With r2SCAN+D3(BJ)-ATM, we obtain for neutral Hf_V (site 2 of 2) in orthorhombic Ga6V6Hf [Immm] (26-atom cell) a DOS within ~0.4 eV of EF of 0.766 states/eV per atom.
Calculations on Ga_Si (3-fold site) in orthorhombic CoCeSi2 [Cmcm] (1 in 16) with SOGGA (remark: doubtful: the result may have an error that comes from the set-up or the analysis) yield a DOS within ~0.4 eV of EF of 1.167 states/eV per atom.